First-principles data

compound, symmetry, functional, volume [Å³/atom]
IrAl2, P-62m, DFT-r2SCAN, 14.4